Simulation summary

## AgIn2LiTe4 (No. 82)
DFT (PBEsol) results
lattice constant a: 6.434 Å
lattice parameter c: 12.64 Å

## CaCdF4 (No. 166), In on the Ca site, on 1 of 4 sublattice sites
DFT (PBE) results
lattice constant a: 3.901 Å
lattice parameter c: 19.17 Å
average distance from the dopant site to its 8 nearest neighbors: 2.352 Å
relative change in mean atomic volume: 0.946 %

## antifluorite magnesium plumbide, Al on the Pb site, 25% Al substitution
DFT (r2SCAN) results
lattice constant a: 6.780 Å
average distance from the dopant site to its 8 nearest neighbors: 2.859 Å
relative change in mean atomic volume: -1.902 %

## GeSSe (No. 10)
PBE+D3(BJ) results
lattice constant a: 5.879 Å
b: 3.507 Å
lattice parameter c: 6.074 Å
ρ_calc: 4.870 g/cm3
mean nearest-neighbour (NN) spacing: 2.474 Å
lattice angle β of the conventional cell: 90.57 degrees
expt.: GeSSe (β): density = 3.6 g/cm³ (phase obtained by shock compression)